Simulation summary

monoclinic Na2FeOsO6 (#12) was studied in r²SCAN, where its spin wave stiffness parameter Dsw equals 74 meV Å² and its micromagnetic exchange stiffness equals 1.1 pJ/m.

Within r2SCAN with HSE06 band edges, titanium in an interstitial position in monoclinic HfO2 (in the growth environment that most promotes this defect) is found to have a ΔHf (EF = E_VBM + Eg/2) of 0.61 eV.